First-principles data

interstitial O near the interface of SiO2 on Si0.5Ge0.5(001) strained to Si (on the amorphous SiO2 side of interface 2 at 3.7 Å, 1 O + 1 Si neighbours in the 0 state and 2 Si in the -2 state) was studied in r2SCAN meta-GGA (remark: one site in one model; one charge is only metastable; its depth differs with its charge; the same calculation in HSE06 missed its lab check), where its trap energy ET − EV for the 0/-1 transition, with respect to the Si0.5Ge0.5 valence band equals -0.83 eV.